Relaxed structures from a DFT study of Zr on Si's site next to a vacancy of O in SiO2 (P3221)

They can include metastable forms and reference structures, such as a clean host or a free molecule. Learned potentials proposed many of the starting structures, and made any amorphous part.

A periodic cell (O95Si47Zr, charge -1, net moment 1 μB), relaxed in HSE06:
143
Lattice="-12.2981 4.2602 0 -2.4596 -12.7805 0 7.3788 4.2602 10.8321" pbc="T T T"
Si -6.047 -10.501 0.021
Si -8.543 -6.254 0.034
Si -6.099 -1.99 0
Si -1.181 -2.009 0.021
Zr -13.227 -6.07 0.154
O -7.062 -5.989 0.63
O -2.2 -5.985 0.647
O -7.092 2.466 0.618
O -4.603 -10.279 0.686
O -9.592 -1.76 0.674
O -4.648 -1.789 0.666
O -12.026 2.472 0.659
O -12.044 -2.565 1.124
O -7.118 -2.48 1.145
O -9.512 -6.685 1.224
O -4.63 -6.747 1.157
O -2.191 -2.502 1.184
O -9.556 1.752 1.157
O -4.622 1.787 1.158
O -2.205 -11.156 1.434
Si -11.09 -6.4 1.714
Si -1.194 -6.552 1.773
Si -6.089 -6.515 1.797
Si -3.652 -2.299 1.829
Si -8.562 -2.245 1.817
Si -11.005 2.001 1.813
Si -6.086 2.006 1.785
Si -3.674 -10.823 1.905
O -1.743 -7.951 2.372
O -11.503 -7.877 2.398
O -6.62 -7.901 2.418
O -6.583 0.62 2.438
O -4.154 -3.695 2.456
O -9.045 -3.626 2.468
O 0.782 -3.646 2.461
O -1.892 0.621 2.491
O -6.032 3.125 2.942
O -3.65 -9.665 3.05
O -1.053 -5.463 2.96
O -6.02 -5.43 2.992
O -3.63 -1.222 3.03
O -8.469 -1.114 2.965
O 1.364 -1.13 2.952
O -10.849 -5.445 3.073
Si -9.988 4.307 3.536
Si -7.544 -8.526 3.583
Si -2.64 -8.539 3.592
Si -9.933 -4.285 3.65
Si -5.088 -4.289 3.634
Si -0.138 -4.303 3.61
Si -7.511 0.011 3.606
Si -2.717 -0.062 3.674
O -3.503 -7.339 4.221
O 1.369 1.154 4.236
O -8.453 -7.4 4.272
O -1.09 -3.179 4.264
O -10.827 -3.123 4.328
O -6.01 -3.135 4.268
O -8.423 1.16 4.264
O -3.651 1.033 4.388
O -1.67 -9.125 4.741
O -6.565 -0.629 4.742
O -4.119 3.604 4.703
O -9.089 3.672 4.721
O -8.938 -4.856 4.792
O -4.166 -4.897 4.811
O 0.804 -4.902 4.772
O -1.701 -0.679 4.763
Si -8.504 -6.269 5.417
Si -3.611 -6.278 5.425
Si -6.07 -2.002 5.418
Si -1.156 -2.045 5.411
Si -8.534 2.326 5.374
Si -3.647 2.256 5.436
Si 1.306 2.271 5.384
Si 1.34 -6.255 5.464
O 0.299 -1.783 6.046
O -7.077 2.679 5.974
O -7.044 -6.089 6.063
O -2.171 -6.005 6.089
O -4.612 -1.785 6.066
O -2.182 2.495 6.058
O 2.744 2.518 6.065
O -9.551 -1.687 6.181
O -4.605 -6.874 6.547
O 0.288 1.776 6.538
O 0.292 -6.761 6.582
O -7.089 -2.459 6.574
O -2.149 -2.532 6.58
O 2.778 -2.443 6.551
O -4.657 1.87 6.627
O -7.08 6.055 6.569
Si -6.048 -6.607 7.215
Si -1.151 -6.498 7.237
Si -3.608 -2.306 7.222
Si 1.324 -2.231 7.209
Si -1.157 2 7.201
Si 3.766 2.041 7.214
Si -6.151 2.11 7.163
Si -8.501 -2.205 7.3
O -6.801 0.729 7.643
O -4.096 -3.709 7.825
O -1.675 0.613 7.833
O -1.681 -7.872 7.886
O 3.279 -7.86 7.914
O 0.816 -3.598 7.89
O 3.261 0.67 7.89
O -4.158 4.81 7.862
O 1.385 -1.088 8.346
O -5.936 -5.509 8.368
O -1.044 -5.375 8.385
O -3.527 -1.169 8.372
O -6.103 3.146 8.399
O -1.066 3.107 8.371
O 3.842 3.174 8.359
O 3.918 -5.381 8.488
Si 2.324 -8.495 9.043
Si -5.073 -4.291 8.99
Si -0.118 -4.234 9.046
Si -2.584 -0.024 9.004
Si 2.301 0.045 9.024
Si -7.524 0.166 8.976
Si -5.11 4.243 9.034
Si -0.156 4.261 9.028
O -6.048 -3.174 9.527
O 3.745 -3.002 9.593
O 1.343 1.179 9.647
O 1.388 -7.361 9.693
O -1.069 -3.125 9.71
O -3.515 1.114 9.661
O -6.017 5.4 9.686
O -1.121 5.366 9.678
O -6.416 -0.14 10.072
O -4.134 -4.907 10.159
O 0.827 -4.864 10.191
O -1.635 -0.623 10.151
O 3.197 -0.55 10.226
O -4.188 3.592 10.184
O 5.674 3.624 10.21
O 0.786 3.66 10.192
Si 3.724 -1.955 10.819
Si -3.643 2.22 10.823
Si -1.179 6.508 10.822

A periodic cell (O95Si47Zr, charge +1, net moment 1 μB), relaxed in HSE06:
143
Lattice="-12.2981 4.2602 0 -2.4596 -12.7805 0 7.3788 4.2602 10.8321" pbc="T T T"
Si -6.055 -10.516 0
Si -11.03 -2.057 0.012
Zr -13.194 -6.061 0.119
O -2.184 -6.033 0.626
O -4.631 -1.798 0.645
O -7.08 2.441 0.634
O -12.013 2.475 0.623
O -4.599 -10.279 0.653
O -7.059 -5.986 0.681
O -9.593 -1.789 0.677
O -9.507 -6.797 1.104
O -12.048 -2.615 1.141
O -7.104 -2.497 1.135
O -4.617 -6.742 1.177
O -2.173 -2.51 1.171
O -9.554 1.757 1.166
O -4.6 1.787 1.166
O -2.173 -10.944 1.363
Si -1.197 -6.556 1.788
Si -6.06 -6.507 1.842
Si -3.632 -2.283 1.814
Si -8.537 -2.247 1.808
Si -11.021 1.978 1.788
Si -6.063 1.99 1.8
Si -3.693 -10.756 1.895
Si -10.825 -6.561 1.944
O -1.72 -7.967 2.399
O -11.583 -7.891 2.38
O 0.759 -3.653 2.448
O -6.597 -7.892 2.453
O -4.14 -3.66 2.475
O -9.029 -3.636 2.471
O -6.552 0.612 2.467
O -1.751 0.626 2.475
O 1.325 -1.135 2.928
O -6.029 3.143 2.93
O -3.668 -9.626 3.045
O -1.077 -5.453 2.955
O -6.002 -5.405 3.015
O -3.581 -1.167 2.979
O -8.448 -1.127 2.962
O -10.828 -5.425 3.05
Si -7.542 -8.522 3.599
Si -2.652 -8.514 3.617
Si -0.164 -4.291 3.609
Si -7.504 0.003 3.616
Si -2.657 -0.029 3.635
Si -10.054 4.254 3.586
Si -5.069 -4.255 3.651
Si -9.904 -4.226 3.677
O -8.492 -7.37 4.219
O -3.512 -7.312 4.231
O -8.441 1.154 4.241
O 1.354 1.163 4.217
O -1.101 -3.161 4.269
O -10.883 -3.127 4.297
O -6 -3.109 4.292
O -3.586 1.102 4.299
O -9.07 3.66 4.699
O -1.7 -9.14 4.758
O -8.971 -4.864 4.813
O -4.149 -4.861 4.828
O 0.781 -4.9 4.764
O -6.585 -0.615 4.786
O -1.679 -0.648 4.756
O -4.165 3.626 4.761
Si -8.521 -6.288 5.423
Si 1.31 -6.254 5.447
Si -3.605 -6.245 5.437
Si -6.069 -1.986 5.448
Si -1.143 -2.016 5.407
Si -8.522 2.3 5.37
Si -3.644 2.254 5.424
Si 1.276 2.259 5.406
O 0.322 -1.769 6.031
O -7.065 2.628 5.971
O -7.062 -6.119 6.064
O -2.155 -6 6.084
O -4.616 -1.754 6.112
O -9.544 -1.73 6.104
O -2.191 2.504 6.069
O 2.73 2.489 6.05
O 0.265 1.728 6.54
O -4.597 -6.824 6.572
O 0.297 -6.773 6.585
O -7.078 -2.463 6.612
O -2.128 -2.468 6.601
O 2.791 -2.442 6.552
O -4.651 1.783 6.591
O -7.102 6.017 6.553
Si -6.052 -6.601 7.221
Si -1.153 -6.518 7.235
Si -3.592 -2.299 7.23
Si 1.33 -2.244 7.2
Si -1.178 1.98 7.207
Si 3.748 2.009 7.21
Si -6.127 2.07 7.157
Si -8.533 -2.233 7.258
O -6.766 0.7 7.705
O -4.057 -3.733 7.797
O 0.833 -3.641 7.835
O -1.726 0.592 7.831
O -1.697 -7.893 7.869
O 3.261 -7.881 7.892
O 3.237 0.633 7.867
O -4.116 4.818 7.896
O -5.973 -5.461 8.361
O -1.048 -5.396 8.39
O 3.832 -5.387 8.439
O 1.377 -1.135 8.373
O -6.06 3.127 8.37
O -1.065 3.069 8.388
O 3.831 3.142 8.351
O -3.544 -1.241 8.476
Si -7.622 0.144 8.945
Si 2.309 -8.519 9.027
Si -4.99 -4.348 8.957
Si -0.089 -4.262 9.003
Si -2.6 -0.036 9.019
Si 2.293 0.021 9.022
Si -5.096 4.229 9.035
Si -0.151 4.233 9.023
O -5.831 -3.134 9.611
O -1.011 -3.104 9.647
O 3.713 -3.013 9.603
O 1.337 1.157 9.64
O 1.381 -7.381 9.682
O -3.562 1.057 9.704
O -1.123 5.336 9.68
O -6.018 5.38 9.671
O -6.569 -0.291 10.104
O -4.084 -4.933 10.155
O 0.833 -4.871 10.174
O -1.65 -0.623 10.187
O 3.205 -0.555 10.226
O -4.197 3.566 10.201
O 0.798 3.648 10.187
O 5.688 3.618 10.184
Si -1.081 -1.993 10.796
Si 3.722 -1.953 10.826
Si 6.199 2.238 10.83
Si 1.295 2.256 10.82
Si -1.156 6.462 10.83

A periodic cell (O95Si47Zr, charge +2), relaxed in HSE06:
143
Lattice="-12.2981 4.2602 0 -2.4596 -12.7805 0 7.3788 4.2602 10.8321" pbc="T T T"
Si -6.077 -10.487 0.021
Si -1.07 -2.011 0.055
Si -8.539 2.23 0.081
O -2.152 -6.15 0.368
O -4.445 -1.904 0.549
O -4.612 -10.262 0.646
O -11.947 -6.137 0.558
O -7.064 -6.031 0.616
O -9.473 -1.806 0.646
O -11.953 2.726 0.603
O -7.091 2.475 0.725
O -9.487 -6.943 1.029
O -4.597 -6.704 1.136
O -11.988 -2.386 1.14
O -2.14 -10.984 1.176
O -6.947 -2.446 1.181
O -4.611 1.788 1.181
O -9.56 1.83 1.276
O -1.936 -2.628 1.467
Si -1.206 -6.461 1.631
Si -10.927 -6.676 1.673
Si -3.59 -10.706 1.813
Si -6.058 -6.496 1.782
Si -8.43 -2.254 1.79
Si -11.008 2.188 1.818
Si -3.611 -2.231 1.876
Si -6.053 2.007 1.868
O 0.5 -3.402 2.312
O -11.486 -7.986 2.413
O -8.874 -3.692 2.399
O -6.548 -7.861 2.482
O -1.66 -7.755 2.451
O -1.632 0.71 2.511
O -1.397 -5.152 2.59
O -4.077 -3.591 2.554
O -6.509 0.62 2.552
Si -1.026 -3.625 2.711
O -10.783 -5.531 2.791
O -3.51 -9.556 2.937
O -6.014 -5.337 2.906
O -3.515 -1.015 2.891
O -8.404 -1.148 2.954
O 1.303 -1.021 3.027
O -5.969 3.154 2.998
Si -9.962 -4.315 3.378
Si -7.501 -8.478 3.626
Si -2.603 -8.4 3.585
Si -5.122 -4.227 3.633
Si -2.609 0.114 3.639
Si -9.95 4.31 3.642
Si -7.509 -0.009 3.658
O -10.983 -3.245 4.013
O -1.436 -3.009 4.102
O -8.464 -7.308 4.216
O -3.558 -7.292 4.241
O -6.061 -3.065 4.22
O -8.462 1.149 4.241
O -3.565 1.233 4.269
O 1.532 1.272 4.303
O -1.653 -9.018 4.743
O -9.27 -4.861 4.818
O -4.262 -4.844 4.833
O -1.729 -0.551 4.816
O -9.043 3.646 4.786
O -4.153 3.714 4.838
O -6.672 -0.639 4.892
Si -8.605 -6.257 5.411
Si -3.722 -6.231 5.44
Si -1.258 -1.991 5.367
Si -8.544 2.247 5.416
Si 1.308 2.402 5.419
Si -6.072 -2.02 5.455
Si -3.637 2.32 5.468
Zr 1.556 -7.645 5.921
O 0.261 -1.941 5.88
O -4.597 -1.782 6.04
O -7.198 -5.918 6.09
O -9.422 -1.977 6.105
O -7.111 2.499 6.102
O -2.178 2.528 6.123
O 2.775 2.795 6.103
O -2.323 -5.922 6.155
O -4.761 -6.806 6.528
O 2.723 -2.527 6.54
O -2.173 -2.524 6.57
O -4.646 1.787 6.607
O 0.316 1.876 6.571
O -7.17 6.02 6.557
O 0.068 -6.786 6.678
O -6.957 -2.643 6.67
Si 1.234 -2.35 7.111
Si -6.175 -6.494 7.212
Si -3.62 -2.273 7.233
Si 3.687 1.994 7.222
Si -1.368 -6.473 7.316
Si -8.405 -2.354 7.288
Si -6.106 1.986 7.252
Si -1.154 2 7.254
O 3.059 0.628 7.725
O 3.127 -8.01 7.836
O 0.763 -3.743 7.764
O -1.633 0.58 7.846
O -4.305 4.932 7.84
O -1.91 -7.866 7.898
O -4.146 -3.641 7.897
O -6.634 0.595 7.873
O 1.232 -1.176 8.235
O -6.038 -5.407 8.388
O -3.536 -1.139 8.371
O -6.038 3.087 8.438
O 3.783 3.094 8.408
O 3.933 -5.577 8.488
O -1.196 -5.394 8.489
O -1.102 3.023 8.502
Si 2.198 -0.085 8.911
Si -5.078 -4.288 9.04
Si -0.151 -4.274 8.984
Si -2.586 -0.011 9.017
Si 2.248 -8.576 9.12
Si -7.51 -0.066 9.051
Si -5.078 4.217 9.05
Si -0.193 4.195 9.123
O -1.007 -3.042 9.541
O 3.706 -3.293 9.634
O 1.38 -7.383 9.708
O -6.055 -3.176 9.682
O -3.512 1.138 9.665
O 1.359 1.058 9.67
O -5.998 5.312 9.844
O -1.127 5.255 9.884
O 3.211 -0.741 9.974
O -4.031 3.649 10.129
O 0.925 3.597 10.137
O -4.144 -4.955 10.178
O 0.784 -4.877 10.158
O -6.529 -0.616 10.205
O -1.687 -0.624 10.211
O 5.545 3.526 10.317
Si 3.709 -2.09 10.699
Si -6.059 -2.03 10.819
Si -1.12 -2.021 10.768
Si 1.401 2.209 10.793
Si -3.55 2.267 10.812

A periodic cell (O95Si47Zr, charge +1, net moment 1 μB), relaxed in HSE06:
143
Lattice="-12.2981 4.2602 0 -2.4596 -12.7805 0 7.3788 4.2602 10.8321" pbc="T T T"
Si -13.399 -6.261 0.008
Si -1.113 -2.007 0.018
Si -8.52 2.219 0.014
O -2.171 -6.157 0.412
O -11.981 2.724 0.545
O -4.631 -10.293 0.61
O -11.938 -6.097 0.643
O -7.049 -6.046 0.601
O -4.459 -1.932 0.567
O -9.492 -1.814 0.657
O -7.103 2.474 0.718
O -2.151 -10.994 1.14
O -9.482 -6.858 1.124
O -4.605 -6.778 1.143
O -4.627 1.773 1.148
O -12.011 -2.384 1.157
O -6.962 -2.446 1.167
O -9.578 1.764 1.156
O -1.943 -2.639 1.46
Si -1.22 -6.473 1.667
Si -11.011 2.152 1.72
Si -3.603 -10.721 1.772
Si -10.924 -6.598 1.785
Si -6.063 -6.525 1.78
Si -8.446 -2.302 1.789
Si -6.06 1.995 1.85
Si -3.611 -2.251 1.88
O 0.492 -3.433 2.226
O -8.867 -3.743 2.37
O -11.46 -7.954 2.466
O -6.583 -7.88 2.471
O -1.663 -7.755 2.508
O -6.532 0.6 2.517
O -1.638 0.698 2.485
O -1.394 -5.157 2.631
O -4.049 -3.613 2.573
Si -1.02 -3.622 2.692
O -3.542 -9.556 2.879
O -10.83 -5.46 2.908
O -5.985 -5.362 2.895
O 1.342 -1.081 2.94
O -3.52 -1.027 2.889
O -8.42 -1.192 2.975
O -5.977 3.125 2.996
Si -9.927 -4.265 3.482
Si -7.536 -8.48 3.628
Si -2.629 -8.449 3.599
Si -5.101 -4.262 3.642
Si -7.497 -0.043 3.643
Si -2.619 0.117 3.617
Si -9.979 4.274 3.618
O -10.867 -3.028 3.871
O -1.398 -2.968 4.077
O -8.485 -7.323 4.225
O -6.032 -3.093 4.22
O -8.469 1.096 4.241
O -3.575 1.24 4.237
O 1.389 1.169 4.229
O -3.593 -7.352 4.268
O -1.719 -9.122 4.742
O -4.242 -4.889 4.837
O -9.114 -4.822 4.769
O -1.746 -0.529 4.811
O -9.103 3.591 4.782
O -4.17 3.71 4.828
O -6.63 -0.663 4.855
Zr 1.367 -5.994 5.305
Si -8.593 -6.213 5.394
Si -1.254 -1.961 5.355
Si -8.577 2.206 5.411
Si -3.66 2.316 5.448
Si 1.259 2.282 5.39
Si -3.712 -6.275 5.46
Si -6.062 -2.047 5.454
O 0.255 -1.877 5.889
O -4.58 -1.782 6.025
O 2.702 2.539 6.047
O -7.148 -5.963 6.06
O -2.287 -5.988 6.13
O -7.154 2.465 6.109
O -2.217 2.528 6.126
O -9.236 -1.66 6.209
O 2.681 -2.597 6.518
O 0.245 1.755 6.528
O -7.138 6.035 6.54
O -4.726 -6.813 6.586
O 0.159 -6.665 6.634
O -2.162 -2.516 6.555
O -4.677 1.766 6.57
O -6.924 -2.673 6.668
Si 1.213 -2.329 7.116
Si -6.167 -6.493 7.221
Si -3.615 -2.284 7.219
Si -6.122 1.97 7.243
Si -1.184 1.975 7.237
Si 3.703 1.995 7.181
Si -1.285 -6.507 7.282
Si -8.365 -2.388 7.34
O 0.684 -3.718 7.753
O 3.181 0.597 7.789
O -1.779 -7.925 7.852
O -9.01 -3.756 7.936
O -4.128 -3.667 7.856
O -6.614 0.577 7.882
O -1.699 0.58 7.852
O -4.287 4.935 7.868
O 1.276 -1.17 8.239
O -6.044 -5.389 8.389
O -3.548 -1.174 8.386
O -6.035 3.077 8.421
O 3.771 3.088 8.368
O -1.219 -5.422 8.479
O -1.062 3.022 8.461
O 4.048 -5.645 8.587
Si 2.251 -0.078 8.919
Si 2.241 -8.57 9.036
Si -5.062 -4.277 9.02
Si -0.199 -4.29 8.994
Si -2.614 -0.032 9.033
Si -5.086 4.208 9.049
Si -7.463 -0.084 9.082
Si -0.127 4.184 9.063
O 3.736 -3.302 9.632
O -1.065 -3.089 9.607
O 1.35 -7.392 9.654
O -5.969 -3.123 9.682
O -3.544 1.102 9.7
O 1.372 1.054 9.657
O -6.022 5.284 9.843
O -1.056 5.284 9.777
O 3.189 -0.763 10.036
O -4.123 -4.95 10.15
O 0.777 -4.888 10.132
O -4.044 3.623 10.127
O 0.934 3.59 10.136
O -1.678 -0.636 10.199
O -6.461 -0.562 10.256
O 5.461 3.502 10.306
Si 3.703 -2.121 10.719
Si 1.287 -6.259 10.805
Si -1.133 -2.021 10.806
Si -3.57 2.25 10.83
Si 1.4 2.197 10.786

A periodic cell (O95Si47Zr, charge +2), relaxed in HSE06:
143
Lattice="-12.2981 4.2602 0 -2.4596 -12.7805 0 7.3788 4.2602 10.8321" pbc="T T T"
Si -8.423 -6.295 0.036
Si -3.595 -6.218 0.013
Si -10.988 -2.057 0.036
Zr -13.07 -6.081 0.068
O -7.085 2.402 0.514
O -4.56 -10.344 0.621
O -6.974 -5.984 0.642
O -2.107 -6.038 0.601
O -9.528 -1.777 0.642
O -4.587 -1.779 0.619
O -11.963 2.468 0.58
O -9.524 1.7 1.133
O -4.591 1.781 1.145
O -4.534 -6.696 1.24
O -11.977 -2.565 1.211
O -7.049 -2.473 1.157
O -2.127 -2.483 1.164
O -2.072 -10.881 1.32
O -9.364 -6.816 1.277
Si -6.08 1.996 1.699
Si -1.147 -6.505 1.811
Si -5.989 -6.42 1.844
Si -8.492 -2.204 1.8
Si -3.585 -2.229 1.8
Si -10.973 2.012 1.764
Si -3.609 -10.74 1.858
O -1.655 -7.914 2.431
O -6.549 -7.784 2.521
O -9.004 -3.577 2.486
O -4.089 -3.589 2.5
O 0.773 -3.555 2.513
O -6.564 0.692 2.486
O -1.612 0.654 2.509
O -11.231 -7.936 2.671
Si -10.02 -6.904 2.718
O -6.072 3.257 2.747
O 1.447 -1.017 2.804
O -1.081 -5.366 2.944
O -8.435 -1.076 2.946
O -3.535 -1.075 2.928
O -3.636 -9.566 2.963
O -5.998 -5.296 2.99
O -10.627 -5.489 3.165
Si -7.558 -8.517 3.498
Si -2.643 -8.467 3.596
Si -0.177 -4.219 3.634
Si -2.61 0.039 3.619
Si -7.519 0.061 3.623
Si -9.979 4.275 3.644
Si -5.042 -4.173 3.656
Si -9.859 -4.148 3.706
O -8.753 -7.258 3.922
O 1.406 1.235 4.137
O -3.519 -7.264 4.188
O -8.481 1.194 4.246
O -3.556 1.214 4.206
O -10.901 -3.111 4.308
O -1.13 -3.108 4.306
O -5.97 -3.029 4.299
O -1.759 -9.12 4.774
O 0.754 -4.87 4.779
O -4.162 -4.826 4.838
O -8.867 -4.745 4.849
O -1.722 -0.596 4.806
O -6.598 -0.546 4.798
O -4.374 3.653 4.778
O -9.24 3.623 4.901
Si -8.598 -6.223 5.383
Si -3.612 -6.222 5.415
Si -3.728 2.273 5.403
Si 1.199 2.256 5.377
Si 1.281 -6.223 5.456
Si -1.177 -1.969 5.45
Si -6.074 -1.916 5.462
Si -8.61 2.25 5.455
O -7.112 -6.376 5.898
O -7.151 2.621 6.029
O -2.178 -5.992 6.097
O -9.562 -1.716 6.094
O 0.295 -1.741 6.069
O -2.313 2.548 6.113
O 2.605 2.492 6.119
O -4.637 -1.672 6.158
O 0.128 1.641 6.412
O -7.223 5.989 6.387
O -4.625 -6.84 6.516
O -4.739 1.721 6.52
O 0.277 -6.754 6.593
O 2.734 -2.579 6.618
O -7.093 -2.426 6.604
O -2.161 -2.42 6.65
Si -6.087 -6.665 7.141
Si -1.18 -6.537 7.241
Si 1.274 -2.277 7.238
Si -8.556 -2.234 7.242
Si -1.258 1.933 7.177
Si -6.174 2.035 7.169
Si 3.679 1.978 7.196
Si -3.635 -2.284 7.26
O -6.798 0.664 7.728
O -1.711 -7.94 7.823
O -4.123 -3.736 7.757
O -9.044 -3.647 7.838
O -1.809 0.553 7.837
O 0.709 -3.65 7.854
O 3.237 0.587 7.858
O -4.114 4.783 7.883
O -6.091 -5.432 8.189
O 3.882 3.085 8.336
O -1.097 -5.457 8.439
O 1.378 -1.173 8.413
O -1.037 2.985 8.37
O -6.039 3.084 8.381
O 3.782 -5.419 8.452
O -3.599 -1.296 8.579
Si -5.073 -4.393 8.878
Si 2.337 -8.55 9
Si -0.141 -4.314 9.045
Si 2.308 -0.016 9.036
Si -7.65 0.091 8.959
Si -5.08 4.195 9.038
Si -0.146 4.173 8.985
Si -2.617 -0.085 9.07
O -5.868 -3.18 9.611
O -1.153 5.256 9.62
O 1.392 -7.431 9.664
O 3.729 -3.07 9.673
O 1.368 1.131 9.656
O -5.997 5.354 9.663
O -1.058 -3.192 9.764
O -3.571 0.998 9.783
O -4.18 -5.033 10.056
O -6.561 -0.4 10.076
O 5.743 3.608 10.143
O 0.859 -4.913 10.159
O -1.67 -0.698 10.232
O 3.253 -0.579 10.219
O -4.161 3.544 10.19
O 0.817 3.63 10.158
Si 1.356 -6.299 10.806
Si 6.241 2.232 10.808
Si 1.334 2.255 10.814
Si -1.181 6.395 10.75

A periodic cell (O95Si47Zr), relaxed in HSE06:
143
Lattice="-12.2981 4.2602 0 -2.4596 -12.7805 0 7.3788 4.2602 10.8321" pbc="T T T"
Si -6.063 -10.511 0.011
Si -8.51 -6.255 0.009
Si -3.655 -6.218 0.001
Si -6.084 -2.002 0
Si -1.168 -2.013 0.016
Zr -13.229 -6.102 0.11
O -2.19 -6.016 0.644
O -7.073 2.432 0.624
O -4.616 -10.26 0.673
O -7.058 -5.997 0.653
O -9.58 -1.779 0.672
O -4.63 -1.795 0.655
O -12.011 2.493 0.654
O -12.039 -2.58 1.129
O -9.55 1.75 1.149
O -4.623 -6.751 1.175
O -9.521 -6.728 1.162
O -7.101 -2.484 1.152
O -2.172 -2.51 1.178
O -4.607 1.763 1.166
O -2.207 -11 1.373
Si -11.028 -6.457 1.75
Si -1.185 -6.553 1.785
Si -6.078 -6.515 1.822
Si -8.545 -2.254 1.818
Si -3.633 -2.293 1.821
Si -10.998 1.998 1.806
Si -6.069 1.98 1.798
Si -3.704 -10.764 1.904
O -1.715 -7.958 2.397
O -11.476 -7.893 2.43
O -6.61 -7.9 2.441
O -4.142 -3.677 2.465
O -9.034 -3.638 2.468
O 0.781 -3.642 2.454
O -6.567 0.6 2.457
O -1.81 0.634 2.479
O 1.38 -1.126 2.942
O -6.019 3.114 2.941
O -1.054 -5.453 2.958
O -10.884 -5.412 3.011
O -6.009 -5.417 3.003
O -3.587 -1.195 3.003
O -8.462 -1.128 2.971
O -3.659 -9.632 3.054
Si -7.542 -8.535 3.595
Si -2.636 -8.52 3.613
Si -9.946 -4.274 3.638
Si -5.077 -4.271 3.64
Si -0.137 -4.294 3.609
Si -7.511 -0.001 3.618
Si -9.976 4.284 3.57
Si -2.671 -0.046 3.653
O -3.498 -7.316 4.224
O 1.383 1.162 4.215
O -8.473 -7.41 4.262
O -1.082 -3.169 4.269
O -10.855 -3.126 4.306
O -5.999 -3.119 4.281
O -3.607 1.059 4.347
O -8.433 1.154 4.255
O -1.66 -0.657 4.748
O -4.132 3.607 4.732
O -1.688 -9.138 4.761
O -8.988 -4.886 4.783
O -4.153 -4.873 4.818
O 0.807 -4.9 4.767
O -6.578 -0.623 4.776
O -9.086 3.656 4.756
Si -8.525 -6.288 5.415
Si -3.604 -6.255 5.429
Si 1.332 -6.26 5.45
Si -6.064 -1.996 5.437
Si -1.125 -2.023 5.405
Si -8.525 2.296 5.39
Si -3.635 2.25 5.433
Si 1.299 2.255 5.392
O 0.334 -1.78 6.038
O -7.063 2.623 5.986
O -7.064 -6.092 6.058
O -2.161 -6.002 6.089
O -4.608 -1.769 6.094
O -9.542 -1.714 6.146
O -2.174 2.499 6.06
O 2.738 2.502 6.068
O -4.605 -6.846 6.549
O 0.282 1.728 6.531
O 0.299 -6.764 6.581
O -7.074 -2.468 6.6
O -2.12 -2.478 6.587
O 2.798 -2.475 6.573
O -4.639 1.821 6.618
O -7.089 6.029 6.571
Si -6.056 -6.603 7.202
Si -1.148 -6.512 7.235
Si -3.583 -2.302 7.22
Si 1.337 -2.25 7.213
Si -1.159 1.975 7.197
Si 3.759 2.02 7.219
Si -6.123 2.08 7.174
Si -8.511 -2.224 7.28
O -6.747 0.702 7.71
O -4.039 -3.741 7.781
O -1.71 0.59 7.817
O -1.682 -7.89 7.871
O -9.017 -3.615 7.91
O 0.818 -3.627 7.869
O 3.252 0.649 7.89
O -4.136 4.817 7.869
O -5.948 -5.482 8.351
O -1.053 -5.392 8.39
O -3.533 -1.225 8.442
O 1.391 -1.122 8.365
O -6.072 3.136 8.39
O -1.048 3.068 8.377
O 3.843 3.155 8.362
O 3.891 -5.394 8.472
Si -4.983 -4.347 8.942
Si 2.323 -8.51 9.038
Si -0.118 -4.248 9.029
Si -2.587 -0.036 9.012
Si 2.3 0.026 9.032
Si -7.571 0.151 8.978
Si -5.09 4.237 9.035
Si -0.141 4.233 9.02
O -5.857 -3.151 9.55
O 3.73 -3.01 9.606
O 1.393 -7.369 9.686
O -1.051 -3.113 9.678
O -3.535 1.082 9.679
O 1.34 1.158 9.653
O -1.114 5.333 9.673
O -5.996 5.394 9.685
O -4.076 -4.937 10.137
O -6.511 -0.227 10.133
O 0.809 -4.872 10.191
O -1.625 -0.617 10.162
O 3.206 -0.556 10.235
O -4.171 3.58 10.184
O 0.805 3.647 10.186
O 5.69 3.624 10.202
Si -3.635 2.21 10.831
Si -1.151 6.466 10.82
